DFT results

| Formula | System | Theory | Remark | Result |
|---|---|---|---|---|
| Al(CH3CH(CH2)CH3)2(iPr-amd) adsorbed on Al/Cu-terminated θ-CuAl2(101) | iPr-amd: N,N'-diisopropylacetamidinate | r²SCAN+rVV10//rev-vdW-DF2 | the same calculation in rev-vdW-DF2 missed its lab check | adsorption energy (negative if bound) -1.27 eV; formation energy (against Al(s), CH4(g), NH3(g) and H2(g)) 10.74 eV |
| atomic F on Si-terminated TaSi2(10-12) with 19.6 F per nm² preadsorbed | 1.53 nm² cell | r²SCAN+rVV10//rev-vdW-DF2 | the same calculation in rev-vdW-DF2 missed its lab check on clean surfaces; the surface itself rearranges; the layer rearranges into a lower form than its reference; the layer has a lower arrangement that the search missed; may include a further rebuilding of the surface | adsorption energy (negative if bound) -5.20 eV; change in adsorption energy from the clean surface (positive if weaker) -0.27 eV |
| SiHCl3 on the CH3O-modified NbSi2(10-12) slab (silicon termination, initial CH3O surface density 3.9 per nm²) | 1.53 nm² cell | RPBE//rev-vdW-DF2 | the same calculation in rev-vdW-DF2 missed its lab check on clean surfaces; it may split as it lands | adsorption energy (negative if bound) 0.30 eV |
| MoH2(EtCp)2 adsorbed on Mo(110) precovered with 9.1 CO per nm² | 1.75 nm² cell | r²SCAN+rVV10//rev-vdW-DF2 | the same calculation in rev-vdW-DF2 missed its lab check on clean surfaces; an adsorbate's ring lies on the surface, and has nearly left its metal; an adsorbed state may be short-lived | adsorption energy (negative if bound) -3.71 eV |
| SiH4 adsorbed on Si-terminated PtSi(011) (axes b < a < c) precovered with 3.8 CH3 per nm² | 1.58 nm² cell | RPBE//rev-vdW-DF2 | the same calculation in rev-vdW-DF2 missed its lab check on clean surfaces | adsorption energy (negative if bound) 0.15 eV; change in adsorption energy from the clean surface (positive if weaker) 0.03 eV |
| NH2 on fluorinated α-Al2O3(0001) with 5.1 nm⁻² terminal F and 5.1 nm⁻² bridging F | coverage 0.73 per nm², intact | RPBE-D3//r²SCAN+rVV10 | not checked against measurements | adsorption energy (negative if bound) -1.25 eV |
| Ti(NMe2)4 adsorbed on hydroxylated β-Ga2O3(010), with 5.8 terminal OH and 5.8 bridging OH per nm² | coverage 0.73 per nm², intact | ωB97M-V//r²SCAN+rVV10 | not checked against measurements; partly dissociated, with a bond stretched by over 18%; at best metastable, as a reacted form is lower in r2SCAN+rVV10 | adsorption energy (negative if bound) -1.29 eV |
| IrF3 on Ir(100) | - | rev-vdW-DF2 | this method missed its lab check | adsorption energy (negative if bound) -4.53 eV; formation energy (against Ir(s), HF(g) and H2(g)) 1.02 eV |
| TiCpCl3 adsorbed on Al-terminated γ-TiAl(110) precovered with 6.6 H per nm² | 1.37 nm² cell | RPBE//rev-vdW-DF2 | the same calculation in rev-vdW-DF2 missed its lab check on clean surfaces; the layer rearranges into a lower form than its reference | adsorption energy (negative if bound) -0.66 eV |
| HBr on GaN(10-10) with every top Ga capped by one OH and every top N capped by one H | coverage 1.01 per nm², intact | ωB97M-V//r²SCAN+rVV10 | not checked against measurements; at best metastable, as a reacted form is lower in r2SCAN+rVV10 | adsorption energy (negative if bound) -0.32 eV |
| H2O on the hfac-covered Rh(211) surface (1.7 hfac nm⁻²) | 1.78 nm² cell, hfac: hexafluoroacetylacetonate | RPBE//rev-vdW-DF2 | the same calculation in rev-vdW-DF2 missed its lab check on clean surfaces; the layer rearranges into a lower form than its reference; the search may have missed a lower arrangement of the layer | adsorption energy (negative if bound) -0.52 eV |
| WF6 on α-quartz SiO2(10-10) bearing 7.6 vicinal silanols per nm² | coverage 0.76 per nm², intact | HSE06-D3//r²SCAN+rVV10 | the same calculation in r2SCAN+rVV10 missed its lab check | adsorption energy (negative if bound) -0.36 eV |
| Ru(chd)(CO)3 adsorbed on Al-terminated RuAl(100) precovered with 22.3 Ru per nm² | 1.61 nm² cell, chd: 1,3-cyclohexadiene | optB88-vdW//rev-vdW-DF2 | the same calculation in rev-vdW-DF2 missed its lab check on clean surfaces; the surface itself rearranges; the layer rearranges into a higher form than its reference, and a lower one may exist; an adsorbate's ring lies on the surface, and has nearly left its metal; it may split as it lands; the search may have missed a lower arrangement of the layer | adsorption energy (negative if bound) -5.12 eV |
| SiH2Cl2 adsorbed on AlN(10-10), with one OH on each top Al and one H on each top N | coverage 1.08 per nm², intact | RPBE-D3//r²SCAN+rVV10 | not checked against measurements; the surface is metastable, as it has a lower form | adsorption energy (negative if bound) -0.33 eV |
| RuCp2 adsorbed on Ru(0001) precovered with 3.8 CO per nm² | 1.59 nm² cell | RPBE//rev-vdW-DF2 | the same calculation in rev-vdW-DF2 missed its lab check on clean surfaces | adsorption energy (negative if bound) 0.42 eV; change in adsorption energy from the clean surface (positive if weaker) -0.11 eV |
| TaCl5 adsorbed on fluorinated monoclinic ZrO2(-111), with 18.0 F per nm² | coverage 0.75 per nm², intact | ωB97M-V//r²SCAN+rVV10 | not checked against measurements; the surface is metastable, as it has a lower form; a bond of the surface opens | adsorption energy (negative if bound) -1.14 eV |
| H2 adsorption on the Ru/Si-terminated CsCl-type RuSi(110) surface bearing 14.4 H per nm² | 0.97 nm² cell | optB88-vdW//rev-vdW-DF2 | the same calculation in rev-vdW-DF2 missed its lab check on clean surfaces | adsorption energy (negative if bound) -0.08 eV |
| SiF3N(CH3)2 on the Ni/Si-terminated NiSi(010) surface (b < a < c setting) | - | r²SCAN+rVV10//rev-vdW-DF2 | the same calculation in rev-vdW-DF2 missed its lab check | adsorption energy (negative if bound) -0.80 eV; formation energy (against CH4(g), NH3(g), SiH4(g), HF(g) and H2(g)) -3.45 eV |
| SiMe4 adsorbed on fluorinated anatase TiO2(101), with 5.2 terminal F and 5.2 bridging F per nm² | coverage 0.86 per nm², intact | HSE06-D3//r²SCAN+rVV10 | not checked against measurements | adsorption energy (negative if bound) -0.45 eV |
| SiF4 on the unpassivated (111) face of bixbyite-phase Y2O3 | coverage 0.52 per nm², intact | RPBE-D3//r²SCAN+rVV10 | not checked against measurements; at best metastable, as a reacted form is lower in r2SCAN+rVV10 | adsorption energy (negative if bound) -1.67 eV |
| AlF3(ads) on Ni2Al3(10-11) with Al termination | - | rev-vdW-DF2 | this method missed its lab check | adsorption energy (negative if bound) -2.58 eV; formation energy (against Al(s), HF(g) and H2(g)) -6.30 eV |
| Ti(OiPr)4 adsorbed on bare Cu2O(111) | coverage 0.81 per nm², intact | ωB97M-V//r²SCAN+rVV10 | not checked against measurements | adsorption energy (negative if bound) -3.74 eV |
| NH2 adsorbed on Si(111)-(1×1)-F with monolayer F termination of the top Si atoms | coverage 0.87 per nm², intact | ωB97M-V//r²SCAN+rVV10 | not checked against measurements; an idealized termination | adsorption energy (negative if bound) -1.86 eV |
| CoCp2 adsorbed on Co/Si-terminated CoSi(100) precovered with 10.2 H per nm² | 1.56 nm² cell | r²SCAN+rVV10//rev-vdW-DF2 | the same calculation in rev-vdW-DF2 missed its lab check on clean surfaces; the energy of spin polarization is rev-vdW-DF2's; includes a transfer of charge that depends on the cell, and is probably overstated; the slab's lower magnetic state isn't used | adsorption energy (negative if bound) -1.16 eV |